Crystal  System  Method  Remark  Activation barrier relative to the adsorbed reactant [eV]
the reaction Ru(CH3C(CH2)CHC(CH2)CH2)(dmpd)* → Ru(dmpd)* + CH3C(CH2)CHC(CH2)CH2* on Ru(10-15)  dmpd: 2,4-dimethylpentadienyl  rev-vdW-DF2  this method missed its lab check; only an estimate, as no saddle converged  0.68
the reaction CH3CHCH* → CH2CHCH* + H* on Rh(100)  -  optB88-vdW//rev-vdW-DF2  the same calculation in rev-vdW-DF2 missed its lab check  0.35